formula & space group & system & lab value & method & work function [eV] \\
\hline
(10$\bar{1}$0)-oriented Ti$_3$TaAl$_2$ surface & P$\bar{3}$m1 & TiAl-terminated, with TiTa beneath & - & DFT-r2SCAN & 3.9 \\
(100)-oriented Ti$_3$WB$_4$ surface & Pm & Ti-terminated, with B and B beneath & - & DFT-r2SCAN & 4.1 \\
(110)-oriented La$_4$Os$_6$O$_{19}$ surface & I23 & Os-terminated, with O beneath & - & DFT-r2SCAN & 4.6 \\
(100)-oriented CuHg$_2$InSe$_4$ surface & Cm & terminated by 0.5 Hg (out of 2 Hg), with 2 Se beneath & - & r2SCAN+rVV10 & 5.5 \\
(0001)-oriented gray arsenic surface & - & As-terminated, with As beneath & As (R-3m): work function 3.75 eV (photoelectric) & r2SCAN+rVV10 & 4.5 \\
(010)-oriented Mg$_8$Rh$_2$Pd surface & C2/m & Mg$_8$Rh$_2$Pd-terminated, with Mg$_8$Rh$_2$Pd beneath & - & DFT-r2SCAN & 3.8 \\
(110)-oriented L12 ZrPt$_3$ surface & - & terminated by a half-occupied layer of ZrPt, with 2 Pt beneath & - & DFT-r2SCAN & 4.4 \\
(111)-oriented Mn$_2$NbAl surface & Fm$\bar{3}$m & Mn-terminated, with Al beneath & - & DFT-r2SCAN & 3.3 \\